[DFT (r2SCAN)] orthorhombic platinum(IV) fluoride in Cmce: E_g (r2SCAN, no SOC) = 0.51 eV
[DFT (r2SCAN)] monoclinic barium tellurite in P21: E(VB) − E(VB−1) = 0.03 eV